hybrid DFT (HSE06) gives ordered In₂.₅Ga₀.₅S₄ (space group I4̄) (uniaxial ε_[110] = +2%, ε_⊥ = 0) a density of states within about 0.4 eV of the Fermi level of 0.230 states/eV per atom, an energy relative to the unstrained cell of 2.480 meV/atom and a uniaxial stress, positive in tension of 1.600 GPa.

DFT-PBEsol predicts that VCr₃ (space group Immm) has a density of states within about 0.4 eV of the Fermi level of 0.607 states/eV per atom and a highest zone-centre vibration of the computed cell of 344.2 cm⁻¹.